Calculated properties

zinc-blende gallium monophosphide (F-43m, no. 216), Pt atom occupying a Ga lattice site, charge +1, spin 1, about Cs symmetry, nucleus: P with 1 Pt at 2.34 Å and 3 Ga at 2.38 to 2.39 Å, 2.34 Å from the atom with the most spin by HSE06 (remark: the ground state is unsure; the isotropic part lacks core polarization) => smallest-magnitude principal value of the ³¹P hyperfine tensor 60.7 MHz, ³¹P principal hyperfine coupling constant (intermediate in magnitude) 76.8 MHz, largest-magnitude eigenvalue of A(³¹P) 192 MHz